At the HSE06 hybrid DFT level, a single Ag atom adsorbed on a suspended 2H-MoSe2 monolayer (remark: not checked against measurements) shows a binding energy of the free neutral atom to the sheet (positive if bound) of 0.37 eV.

At the r²SCAN+rVV10 level, N adatom on free-standing monolayer phosphorene (remark: the same atoms are lower as another defect; not checked against measurements) shows a binding energy of the free neutral atom to the sheet (positive if bound) of 3.38 eV.

According to r²SCAN+rVV10, an adatom of H on free-standing monolayer MoS2 (2H) under 4% biaxial tension (remark: depends on the cell's size; not checked against measurements) has a binding energy of the free neutral atom to the sheet (positive if bound) of 1.17 eV.

According to HSE06 hybrid DFT, boron adatom on free-standing monolayer hexagonal BN (remark: not checked against measurements) has a binding energy of the free neutral atom to the sheet (positive if bound) of 0.47 eV.

At the r²SCAN+rVV10 level, an adsorbed Se atom on an isolated WSe2 monolayer (2H polytype) with both in-plane lattice constants expanded by 2% (remark: not checked against measurements) shows a binding energy of the free neutral atom to the sheet (positive if bound) of 1.29 eV.

According to r²SCAN+rVV10, F adsorbed on free-standing monolayer 1T-HfS2 (remark: depends on the cell's size; not checked against measurements) has a binding energy of the free neutral atom to the sheet (positive if bound) of 2.49 eV.

According to r²SCAN+rVV10, an adatom of F on the Se face of free-standing Janus 2H-MoSSe monolayer (remark: not checked against measurements) has a binding energy of the free neutral atom to the sheet (positive if bound) of 1.54 eV.

According to r²SCAN+rVV10, N_int inside the layer in free-standing WSi2N4 monolayer (remark: the same atoms are lower as another defect; not checked against measurements) has a binding energy of the free neutral atom to the sheet (positive if bound) of -1.29 eV.

According to rev-vdW-DF2, substrate-free 1L-InSe with one adsorbed Na atom (remark: depends on the cell's size; not checked against measurements) has a binding energy of the free neutral atom to the sheet (positive if bound) of 1.71 eV.

According to r²SCAN+rVV10, a single H atom adsorbed on a suspended 2H-WTe2 monolayer (remark: the same atoms are lower as another defect; not checked against measurements) has a binding energy of the free neutral atom to the sheet (positive if bound) of 0.62 eV.

According to rev-vdW-DF2, Ni_i (intralayer) in free-standing monolayer 1T-SnS2 (remark: the same atoms are lower as another defect; not checked against measurements) has a binding energy of the free neutral atom to the sheet (positive if bound) of 3.84 eV.

At the HSE06 hybrid DFT level, an adatom of Au on free-standing monolayer 2H-WS2 (remark: not checked against measurements) shows a binding energy of the free neutral atom to the sheet (positive if bound) of 0.38 eV.

According to HSE06 hybrid DFT, a single S atom adsorbed on a suspended 2H-MoTe2 monolayer (remark: not checked against measurements) has a binding energy of the free neutral atom to the sheet (positive if bound) of 1.82 eV.

According to r²SCAN+rVV10, Ga_int inside the layer in free-standing GaTe monolayer (remark: the same atoms are lower as another defect; not checked against measurements) has a binding energy of the free neutral atom to the sheet (positive if bound) of 0.94 eV.

At the r²SCAN+rVV10 level, an adsorbed Se adatom on a free-standing pentagonal PdSe2 sheet one layer thick (remark: depends on the cell's size; not checked against measurements) shows a binding energy of the free neutral atom to the sheet (positive if bound) of 2.00 eV.

At the HSE06 hybrid DFT level, Si_int inside the layer in free-standing MoSi2N4 monolayer (remark: the same atoms are lower as another defect; not checked against measurements) shows a binding energy of the free neutral atom to the sheet (positive if bound) of -2.95 eV.

At the r²SCAN+rVV10 level, an adatom of Au on free-standing monolayer 1T-ZrS2 (remark: depends on the cell's size; not checked against measurements) shows a binding energy of the free neutral atom to the sheet (positive if bound) of 1.74 eV.

According to rev-vdW-DF2, an adsorbed S adatom on a free-standing pentagonal PdS2 sheet one layer thick (remark: not checked against measurements) has a binding energy of the free neutral atom to the sheet (positive if bound) of 2.41 eV.

According to HSE06 hybrid DFT, F adsorbed on free-standing monolayer 1T-PtSe2 (remark: not checked against measurements) has a binding energy of the free neutral atom to the sheet (positive if bound) of 1.79 eV.

At the rev-vdW-DF2 level, Se adsorbed on free-standing monolayer 1T-HfSe2 (remark: depends on the cell's size; not checked against measurements) shows a binding energy of the free neutral atom to the sheet (positive if bound) of 1.94 eV.

At the HSE06 hybrid DFT level, Ni adsorbed on free-standing monolayer 1T-SnSe2 (remark: not checked against measurements) shows a binding energy of the free neutral atom to the sheet (positive if bound) of 3.30 eV.

At the HSE06 hybrid DFT level, substrate-free 1L-SnO with one adsorbed Sn atom (remark: not checked against measurements) shows a binding energy of the free neutral atom to the sheet (positive if bound) of 1.38 eV.

At the rev-vdW-DF2 level, H_ads on free-standing monolayer puckered SnS (remark: not checked against measurements) shows a binding energy of the free neutral atom to the sheet (positive if bound) of 1.15 eV.

At the rev-vdW-DF2 level, interstitial N inside the layer in free-standing monolayer ZrNCl (β) (remark: not checked against measurements) shows a binding energy of the free neutral atom to the sheet (positive if bound) of 1.77 eV.

According to r²SCAN+rVV10, H_ads on free-standing monolayer puckered GeS (remark: not checked against measurements) has a binding energy of the free neutral atom to the sheet (positive if bound) of 1.20 eV.